Computed values

PBEsol gives wurtzstannite copper cadmium germanium sulfide (+1.6% uniaxial strain along [001], other dimensions held) a directionally averaged hole effective mass (harmonic mean) of 0.290 m_e, an E_strained − E_unstrained of 2.057 meV atom⁻¹ and a uniaxial stress (tension positive) of 2.289 GPa.
LDA predicts that Rb2AlGaS4 (C2) (remark: doubtful: this method may have relaxed the cell to another structure than the given one) has a directionally averaged hole effective mass (harmonic mean) of 1.697 m_e.
optB88-vdW predicts that Li2TeI6 (R-3) has a directionally averaged hole effective mass (harmonic mean) of 1.377 m_e, a Hill-averaged shear modulus G_H of 8.44 GPa, a Hill Young's modulus E_H of 21.29 GPa, a second-order elastic constant C11 of 34.01 GPa and a second-order elastic constant C12 of 9.51 GPa.
rVV10 predicts that C6H12P2O8 (P-1) (remark: doubtful) has a directionally averaged hole effective mass (harmonic mean) of 3.012 m_e.